First-principles data

Within rev-vdW-DF2//r2SCAN+rVV10, HfCl4(ads) on bare α-phase MoO3(010) (adsorbed without dissociation, 0.77/nm²) (remark: not checked against measurements) is found to have an adsorption energy (negative if bound) of -0.44 eV.

Within vdW-DF2, TaCl5 adsorbed on bare NiSi(010), in the setting Pnma, whose b is the shortest axis (coverage 0.89 per nm², intact) (remark: not checked against measurements; the thin slab distorts; the surface is metastable, as it has a lower form; at best metastable, as a reacted form is lower in r2SCAN+rVV10) is found to have an adsorption energy (negative if bound) of -0.70 eV.

C2H2 adsorbed on bare TiN(100) (coverage 0.86 per nm², intact) was studied in RPBE (remark: the same calculation in r2SCAN+rVV10 missed its lab check), where its adsorption energy (negative if bound) equals -0.14 eV.

HfCl4 on hydroxylated monoclinic HfO2(-111) with 2.3 terminal and 2.3 bridging OH per nm² (adsorbed without dissociation, 0.76/nm²) was studied in ωB97M-V//r2SCAN+rVV10 (remark: not checked against measurements; partly dissociated, with a bond stretched by over 18%; at best metastable, as a reacted form is lower in r2SCAN+rVV10; a bond of the surface opens), where its adsorption energy (negative if bound) equals -3.36 eV.

Si(OEt)4 adsorbed on β-Si3N4(0001) with 6.0 F and 6.0 NH per nm² (adsorbed without dissociation, 0.67/nm²) was studied in HSE06-D3//r2SCAN+rVV10 (remark: not checked against measurements), where its adsorption energy (negative if bound) equals -0.86 eV.

Within rev-vdW-DF2, clean NiAl(110) with adsorbed CH3F (adsorbed without dissociation, 1.08/nm²) (remark: the same calculation in r2SCAN+rVV10 missed its lab check) is found to have an adsorption energy (negative if bound) of -0.25 eV.

SiMe3(NHSiMe3) adsorbed on bare W(110) (adsorbed without dissociation, 0.88/nm²) was studied in r2SCAN+rVV10 (remark: this method missed its lab check; at best metastable, as a reacted form is lower in r2SCAN+rVV10), where its adsorption energy (negative if bound) equals -1.02 eV.

Within r2SCAN+rVV10//rev-vdW-DF2, cyclo[CH(CH2CH3)CH2CH2CH2CH2] adsorbed on Si-terminated CoSi2(111) (remark: the same calculation in rev-vdW-DF2 missed its lab check) is found to have an adsorption energy E_ads (negative = bound) of -0.55 eV and a reaction energy of formation from gaseous CH4 and gaseous H2 of 4.72 eV.

RhCl(PF3)2 adsorbed on Si-terminated MnP-type RhSi(011) (axes b < a < c) was studied in r2SCAN+rVV10//rev-vdW-DF2 (remark: the same calculation in rev-vdW-DF2 missed its lab check), where its adsorption energy E_ads (negative = bound) equals -4.12 eV and its formation energy with Rh(s), HCl(g), HF(g), PH3(g) and H2(g) as reference species equals -7.27 eV.

Within r2SCAN+rVV10//rev-vdW-DF2, HI adsorbed on the silicon-terminated (112) face of tetragonal MoSi2 already covered with 14.5 oxygen atoms per square nanometer (1.24 nm² surface supercell) (remark: the same calculation in rev-vdW-DF2 missed its lab check on clean surfaces; the surface itself rearranges; the layer has a lower arrangement that the search missed; may include a further rebuilding of the surface) is found to have an adsorption energy E_ads (negative = bound) of -0.73 eV.

Within HSE06-D3//r2SCAN+rVV10, SiMe3(OMe) adsorbed on bare Si(100), with buckled dimers (p(2×2)) (adsorbed without dissociation, 0.85/nm²) (remark: the same calculation in r2SCAN+rVV10 missed its lab check; at best metastable, as a reacted form is lower in r2SCAN+rVV10) is found to have an adsorption energy (negative if bound) of -1.51 eV.

Within r2SCAN+rVV10//rev-vdW-DF2, CF4/Rh(211) (remark: the same calculation in rev-vdW-DF2 missed its lab check; the slab's lower magnetic state isn't used) is found to have an adsorption energy E_ads (negative = bound) of -0.28 eV and a formation energy taking HF(g), CH4(g) and H2(g) as reference states of 2.25 eV.

clean RuAl(110) with adsorbed SiHCl3 (adsorbed without dissociation, 1.00/nm²) was studied in r2SCAN+rVV10 (remark: this method missed its lab check; at best metastable, as a reacted form is lower in r2SCAN+rVV10), where its adsorption energy (negative if bound) equals -0.90 eV.

Mo(NtBu)2(NMe2)2 adsorbed on bare Cu(111) (adsorbed without dissociation, 0.67/nm²) was studied in rev-vdW-DF2 (remark: the same calculation in r2SCAN+rVV10 missed its lab check), where its adsorption energy (negative if bound) equals -1.35 eV.

Within rev-vdW-DF2//r2SCAN+rVV10, ZnCl2 on the bare (10-10) surface of wurtzite ZnO (adsorbed without dissociation, 0.75/nm²) (remark: not checked against measurements) is found to have an adsorption energy (negative if bound) of -2.44 eV.

clean MgO(100) with adsorbed GeH4 (adsorbed without dissociation, 0.71/nm²) was studied in rev-vdW-DF2//r2SCAN+rVV10 (remark: not checked against measurements), where its adsorption energy (negative if bound) equals -0.22 eV.

MnCp2 adsorbed on hydroxylated α-Al2O3(0001), with 15.3 bridging OH per nm² (adsorbed without dissociation, 0.73/nm²) was studied in RPBE-D3//r2SCAN+rVV10 (remark: not checked against measurements), where its adsorption energy (negative if bound) equals -0.75 eV.

cyclo[CH2CH2CH2CH2CH2CH2] adsorbed on Si-terminated TiSi(210) (axes b < c < a) was studied in RPBE//rev-vdW-DF2 (remark: the same calculation in rev-vdW-DF2 missed its lab check), where its adsorption energy E_ads (negative = bound) equals 0.23 eV and its reaction energy of formation from gaseous CH4 and gaseous H2 equals 4.94 eV.

Within RPBE//rev-vdW-DF2, N2* on NH-precovered Mo(110), 7.1 NH nm⁻² (1.12 nm² surface supercell) (remark: the same calculation in rev-vdW-DF2 missed its lab check on clean surfaces; the layer has a lower arrangement that the search missed; the search may have missed a lower arrangement of the layer) is found to have an adsorption energy E_ads (negative = bound) of -0.17 eV and an adsorption energy penalty vs. the clean surface (positive = weaker binding) of 0.60 eV.

Within rev-vdW-DF2, SiH3Br adsorbed on Si-terminated ZrSi2(021) (axes c < a < b) (remark: this method missed its lab check) is found to have an adsorption energy E_ads (negative = bound) of -0.53 eV and a formation energy taking SiH4(g), HBr(g) and H2(g) as reference states of -1.27 eV.

NH3 adsorbed on the amorphous Ta2O5 surface carrying 4.7 OH per square nanometre (adsorbed without dissociation, 0.79/nm²) was studied in RPBE-D3//r2SCAN+rVV10 (remark: not checked against measurements; one small patch, and a learned potential made the glass; the surface is metastable, as it has a lower form), where its adsorption energy (negative if bound) equals -0.96 eV.

H2 bound to the (001) face of β-Mo2N terminated by both molybdenum and nitrogen was studied in r2SCAN+rVV10//rev-vdW-DF2 (remark: the same calculation in rev-vdW-DF2 missed its lab check), where its adsorption energy E_ads (negative = bound) equals -0.69 eV.

AlEt3 adsorbed on Ir(111), with a quarter layer of O in fcc hollows (2×2) (adsorbed without dissociation, 0.98/nm²) was studied in rev-vdW-DF2 (remark: not checked against measurements; counts from the monomer, though the vapour can be largely dimers; at best metastable, as a reacted form is lower in r2SCAN+rVV10), where its adsorption energy (negative if bound) equals -2.02 eV.

Within RPBE-D3//r2SCAN+rVV10, Cl2 adsorbed on bare α-quartz SiO2(0001) with siloxane-bridge termination (adsorbed without dissociation, 0.70/nm²) (remark: not checked against measurements) is found to have an adsorption energy (negative if bound) of -0.19 eV.